First-principles data

When Ga4GeSb2Se (I-42m) is calculated with DFT-r2SCAN, the stiffness matrix element C13 is 38.43 GPa, the stiffness matrix element C33 is 88.66 GPa, the stiffness matrix element C44 is 42.84 GPa, the Hill-averaged Poisson ratio is 0.242, the longitudinal wave velocity of the polycrystalline aggregate is 4.361 km s⁻¹ and the S-wave velocity of the polycrystalline material is 2.544 km s⁻¹. When NbYbO$_4$ (I4$_1$/amd, No. 141) is calculated with DFT-r2SCAN, the stiffness matrix element C13 is 93.61 GPa, the stiffness matrix element C33 is 279.4 GPa, the stiffness matrix element C44 is 17.91 GPa, the Hill-averaged Poisson ratio is 0.384, the longitudinal wave velocity of the polycrystalline aggregate is 5.531 km s⁻¹ and the S-wave velocity of the polycrystalline material is 2.404 km s⁻¹. We ran DFT-r2SCAN on Al$_4$InSb$_4$As (I-4, No. 82) and found that its stiffness matrix element C13 is 41.54 GPa, its stiffness matrix element C33 is 86.59 GPa, its stiffness matrix element C44 is 41.21 GPa, its Hill-averaged Poisson ratio is 0.260, its Vickers hardness predicted by an empirical model is 4.874 GPa and its longitudinal wave velocity of the polycrystalline aggregate is 4.708 km s⁻¹. We ran DFT-r2SCAN on BaRhO6Br (P312) and found that its stiffness matrix element C13 is 52.32 GPa, its stiffness matrix element C33 is 135.7 GPa, its stiffness matrix element C44 is 36.33 GPa, its Hill-averaged Poisson ratio is 0.315, its longitudinal wave velocity of the polycrystalline aggregate is 5.508 km s⁻¹ and its S-wave velocity of the polycrystalline material is 2.865 km s⁻¹. When GeSeO (P3$_1$, No. 144) is calculated with DFT-r2SCAN, the stiffness matrix element C13 is 25.99 GPa, the stiffness matrix element C33 is 78.96 GPa, the stiffness matrix element C44 is 28.71 GPa, the Hill-averaged Poisson ratio is 0.262, the longitudinal wave velocity of the polycrystalline aggregate is 3.806 km s⁻¹ and the S-wave velocity of the polycrystalline material is 2.162 km s⁻¹. We ran DFT-PBEsol on Au$_3$Mn (I4/mmm, No. 139) (remark: not the ground state) and found that its stiffness matrix element C13 is 144.9 GPa, its stiffness matrix element C33 is 187.8 GPa, its stiffness matrix element C44 is 52.48 GPa, its maximum site-projected spin moment is 4.134 Bohr magnetons, its Hill-averaged Poisson ratio is 0.397 and its longitudinal wave velocity of the polycrystalline aggregate is 3.532 km s⁻¹. We ran AM05 on TlBiF$_6$ (R-3, No. 148) and found that its stiffness matrix element C13 is 20.56 GPa, its stiffness matrix element C33 is 41.83 GPa, its stiffness matrix element C44 is 24.58 GPa, its Hill-averaged Poisson ratio is 0.261, its longitudinal wave velocity of the polycrystalline aggregate is 2.382 km s⁻¹ and its S-wave velocity of the polycrystalline material is 1.354 km s⁻¹. When GaInB$_2$N$_4$ (I-42m, No. 121) is calculated with DFT-r2SCAN, the stiffness matrix element C13 is 168.3 GPa, the stiffness matrix element C33 is 461.5 GPa, the stiffness matrix element C44 is 156.6 GPa, the Hill-averaged Poisson ratio is 0.254, the Vickers hardness predicted by an empirical model is 21.55 GPa and the longitudinal wave velocity of the polycrystalline aggregate is 8.571 km s⁻¹. We ran DFT-PBEsol on Al$_2$CoTi (P4/mmm, No. 123) and found that its stiffness matrix element C13 is 114.0 GPa, its stiffness matrix element C33 is 194.4 GPa, its stiffness matrix element C44 is 131.1 GPa, its Hill-averaged Poisson ratio is 0.244, its longitudinal wave velocity of the polycrystalline aggregate is 7.344 km s⁻¹ and its S-wave velocity of the polycrystalline material is 4.274 km s⁻¹. We ran SOGGA on GaTa$_2$ (I4/mmm, No. 139) and found that its stiffness matrix element C13 is 127.3 GPa, its stiffness matrix element C33 is 337.7 GPa, its stiffness matrix element C44 is 101.9 GPa and its Hill-averaged Poisson ratio is 0.308. We ran DFT-PBEsol on LiBSe$_2$ (I-42d, No. 122) and found that its stiffness matrix element C13 is 48.14 GPa, its stiffness matrix element C33 is 64.61 GPa, its stiffness matrix element C44 is 43.34 GPa, its 50th-percentile optical transition energy is 5.754 eV, its Hill-averaged Poisson ratio is 0.296 and its longitudinal wave velocity of the polycrystalline aggregate is 4.763 km s⁻¹. When PtNi3Cu2 (P-3m1) is calculated with DFT-PBEsol, the stiffness matrix element C13 is 133.2 GPa, the stiffness matrix element C33 is 372.7 GPa, the stiffness matrix element C44 is 69.08 GPa, the maximum site-projected spin moment is 0.453 Bohr magnetons, the Hill-averaged Poisson ratio is 0.322 and the longitudinal wave velocity of the polycrystalline aggregate is 5.215 km s⁻¹. When Ca2MgO3 (P-3m1) is calculated with PBEsol+D3(BJ), the stiffness matrix element C13 is 71.58 GPa, the stiffness matrix element C33 is 262.3 GPa, the stiffness matrix element C44 is 99.77 GPa, the Hill-averaged Poisson ratio is 0.219, the longitudinal wave velocity of the polycrystalline aggregate is 8.464 km s⁻¹ and the S-wave velocity of the polycrystalline material is 5.079 km s⁻¹. We ran DFT-PBEsol on TaPbNO$_2$ (P4/mmm, No. 123) (same cell size and shape as BaTaNO$_2$) and found that its stiffness matrix element C13 is 105.2 GPa, its stiffness matrix element C33 is 405.4 GPa, its stiffness matrix element C44 is 92.47 GPa, its Hill-averaged Poisson ratio is 0.265, its longitudinal wave velocity of the polycrystalline aggregate is 5.547 km s⁻¹ and its S-wave velocity of the polycrystalline material is 3.136 km s⁻¹. We ran DFT-PBEsol on SnSeO (P31) and found that its stiffness matrix element C13 is 14.27 GPa, its stiffness matrix element C33 is 45.75 GPa, its stiffness matrix element C44 is 14.10 GPa, its Hill-averaged Poisson ratio is 0.292, its longitudinal wave velocity of the polycrystalline aggregate is 2.625 km s⁻¹ and its S-wave velocity of the polycrystalline material is 1.422 km s⁻¹. We ran DFT-r2SCAN on ZnCdSr$_2$O$_2$Se$_2$ (P3m1, No. 156) and found that its stiffness matrix element C13 is 39.90 GPa, its stiffness matrix element C33 is 82.45 GPa, its stiffness matrix element C44 is 28.29 GPa, its Hill-averaged Poisson ratio is 0.300, its longitudinal wave velocity of the polycrystalline aggregate is 4.330 km s⁻¹ and its S-wave velocity of the polycrystalline material is 2.313 km s⁻¹. When TaAlN$_2$O (P4mm, No. 99) (10 GPa) is calculated with DFT-PBEsol, the stiffness matrix element C13 is 125.3 GPa, the stiffness matrix element C33 is 142.8 GPa, the stiffness matrix element C44 is 31.02 GPa, the Hill-averaged Poisson ratio is 0.323, the longitudinal wave velocity of the polycrystalline aggregate is 5.894 km s⁻¹ and the S-wave velocity of the polycrystalline material is 3.014 km s⁻¹. When Mg2HgZnTe4 (R3m) is calculated with DFT-PBEsol, the stiffness matrix element C13 is 27.40 GPa, the stiffness matrix element C33 is 69.80 GPa, the stiffness matrix element C44 is 11.58 GPa, the Hill-averaged Poisson ratio is 0.344, the longitudinal wave velocity of the polycrystalline aggregate is 3.337 km s⁻¹ and the S-wave velocity of the polycrystalline material is 1.627 km s⁻¹. When Al$_4$Ni$_2$Fe (I4/mmm, No. 139) is calculated with DFT-r2SCAN, the stiffness matrix element C13 is 106.4 GPa, the stiffness matrix element C33 is 213.1 GPa, the stiffness matrix element C44 is 113.5 GPa, the maximum site-projected spin moment is 1.730 Bohr magnetons, the Hill-averaged Poisson ratio is 0.244 and the longitudinal wave velocity of the polycrystalline aggregate is 7.127 km s⁻¹. When CoRuAl (P3m1) (on the lattice of CoAgAl) is calculated with DFT-PBEsol, the stiffness matrix element C13 is 51.72 GPa, the stiffness matrix element C33 is 182.3 GPa, the stiffness matrix element C44 is 62.96 GPa, the maximum site-projected spin moment is 1.817 Bohr magnetons, the Hill-averaged Poisson ratio is 0.242 and the longitudinal wave velocity of the polycrystalline aggregate is 5.303 km s⁻¹. We ran rVV10 on Ge$_6$H$_{12}$N$_3$OP (R3m, No. 160) and found that its stiffness matrix element C13 is 9.98 GPa, its stiffness matrix element C33 is 25.60 GPa, its stiffness matrix element C44 is 5.61 GPa and its Hill-averaged Poisson ratio is 0.308. We ran DFT-PBEsol on BiBa$_2$I (R-3m, No. 166) and found that its stiffness matrix element C13 is 15.67 GPa, its stiffness matrix element C33 is 25.33 GPa, its stiffness matrix element C44 is 15.97 GPa, its Hill-averaged Poisson ratio is 0.263, its longitudinal wave velocity of the polycrystalline aggregate is 2.577 km s⁻¹ and its S-wave velocity of the polycrystalline material is 1.462 km s⁻¹. When FePt3Cd2 (P4/mmm) is calculated with DFT-PBEsol, the stiffness matrix element C13 is 157.3 GPa, the stiffness matrix element C33 is 244.8 GPa, the stiffness matrix element C44 is 77.78 GPa, the maximum site-projected spin moment is 3.050 Bohr magnetons, the Hill-averaged Poisson ratio is 0.344 and the longitudinal wave velocity of the polycrystalline aggregate is 4.164 km s⁻¹. We ran DFT-PBEsol on Ca3TeO6 (R-3) and found that its stiffness matrix element C13 is 58.00 GPa, its stiffness matrix element C33 is 181.3 GPa, its stiffness matrix element C44 is 57.11 GPa, its Hill-averaged Poisson ratio is 0.271, its longitudinal wave velocity of the polycrystalline aggregate is 6.686 km s⁻¹ and its S-wave velocity of the polycrystalline material is 3.749 km s⁻¹.